## Bi₃SbTe₆, sheet, +2% uniaxial strain along a shortest lattice vector
HSE06@PBE results
computed band gap: 1.15 eV

## Cu2GaScO4 (space group P-3m1), on the lattice of Cu2GaAlO4
GW (G0W0 from PBE) results
computed band gap: 2.66 eV